Calculations on a single W adatom at a close-packed step of Mo(110) with r2SCAN+rVV10 (remark: the slab's magnetism may be an artefact) yield an energy at the step's foot relative to the terrace of -0.701 eV.

Calculations on an isolated 1.77 nm thick (110) slab of Ir (iridium) [Fm-3m] (thickness 13 ML, temperature 300 K, current direction [001]) with r2SCAN meta-GGA (remark: not checked against measurements) yield a ballistic conductance per width (Fermi level shifted by -0.2 eV) of 27.7 G₀/nm, a ballistic conductance per width (Fermi level shifted by -0.1 eV) of 26.5 G₀/nm, a ballistic conductance per width (Fermi level shifted by +0.1 eV) of 28.7 G₀/nm and a ballistic conductance per width (Fermi level shifted by +0.2 eV) of 29.5 G₀/nm.

With rev-vdW-DF2, we obtain for Rh(cod)Cp adsorbed on Rh(111) precovered with 7.6 O per nm² (1.57 nm² cell, cod: 1,5-cyclooctadiene) (remark: this method missed its lab check on clean surfaces; the search may have missed a lower arrangement of the layer) a formation energy (against Rh(cod)Cp(g)) of -1.27 eV and a change in adsorption energy from the clean surface (positive if weaker) of 0.28 eV.

With transition-state theory on r2SCAN+rVV10, we obtain for the reaction C6H6N* + H2 → aniline + H* at a full inhibitor layer of aniline (bound by aniline + OH* → C6H6N* + H2O; 4.2 per nm²) on amorphous HfO2 with 6.7 OH per nm² (1.19 nm² cell, gas at 10 Pa) (remark: this method missed its lab check on layers' densities and losses; a lower path may exist; one patch of a glass that a learned potential made; the loss may only thin the layer) a log10 of the net rate per site in s⁻¹, ignoring competing reactions (150 °C) of -11.2, a log10 of the net rate per site in s⁻¹, ignoring competing reactions (250 °C) of -7.9, a log10 of the net rate per site in s⁻¹, ignoring competing reactions (350 °C) of -6.1 and a log10 of the net rate per site in s⁻¹, ignoring competing reactions (450 °C) of -4.8.

With DD-RSH-CAM, we obtain for Ca on Y's site in cubic Y2O3 [Ia-3] (on the 8a site with 6 O neighbours at a mean 2.28 Å) (remark: a lower state may be missing; a further charge may be stable; this method missed its lab check) a highest stable charge of 2 e and a lowest stable charge of -1 e.

With rev-vdW-DF2, we obtain for an ordered monolayer of the thiol C11H25NS (R-SH → RS* + H*, R = 11-aminoundecyl, H* on a surface anion) on unmodified Cu2O (111) surface (coverage 4.84 molecules nm⁻², 3 per surface cell) (remark: this kind of calculation missed its lab check; such tilts were far too large; a non-stoichiometric surface may be more stable; the molecules pull a cation off the surface, and may etch it) a mean tilt of the tails from the surface normal of 33.7 degrees.

With binary-encounter-Bethe (BEB) theory on Hartree-Fock orbitals with an ωB97M-V threshold, we obtain for gaseous Ca(O2CH) (name: (formato)calcium) (remark: not checked against measurements) a total electron-impact ionization cross section at 8 eV of 1.80 Å², a total electron-impact ionization cross section at 10 eV of 2.77 Å², a total electron-impact ionization cross section at 12 eV of 3.39 Å², a total electron-impact ionization cross section at 15 eV of 4.25 Å², a total electron-impact ionization cross section at 20 eV of 5.47 Å² and a total electron-impact ionization cross section at 30 eV of 7.11 Å².

Calculations on the reaction BCl3 → BCl2* + Cl* (opening one of the surface's Si-Si bonds) on Si(100)-(2×1), with one H on each dimer atom (1.18 nm² cell) with optB88-vdW//r2SCAN+rVV10 (remark: not checked against measurements) yield a reaction energy (from the separated reactants to the adsorbed products, with the surface annealed) of -0.34 eV.

With CCSD(T)//ωB97X-D3(BJ), we obtain for the gas-phase dissociative ionization e⁻ + AlMe2(SH) → AlMe2⁺ + SH + 2 e⁻ (remark: not checked against measurements) a thermochemical threshold energy at 0 K of 10.39 eV.

Calculations on isolated Sn atom on a suspended pristine 1T-HfSe2 monolayer with rev-vdW-DF2 on r2SCAN+rVV10 geometries (remark: the same calculation in r2SCAN+rVV10 missed its lab check; may not be converged) yield a binding energy (at its deepest site, against the free atom, positive if bound) of 2.24 eV and an energy relative to the free atom (at the transition state for passing through) of 1.01 eV.

Calculations on the elementary step Al(CH2CHCH2)* + * → Al* + CH2CHCH2* on RhAl(110) (Al/Rh termination) with r2SCAN+rVV10//rev-vdW-DF2 (remark: this method puts whole depositions too far uphill) yield a reaction energy (each species adsorbed separately) of -0.02 eV.

Calculations on cobalt substituted for silicon at the coincidence interface between silicon-terminated CoSi2(111) and tantalum-terminated WC-structured TaN(0001) (interface area per antisite atom 0.86 nm², commensurate at 7:12 surface cells, 10.9° twist, TaN strains -2.2% / -2.2%) with DFT (PBEsol) (remark: not checked against measurements; an idealized interface, with no sites tried inside the TaN; the antisite atom relaxes over 1 Å off that site) yield a segregation energy from a substitutional site in bulk CoSi2 (negative if bound) (most stable site) of -0.84 eV.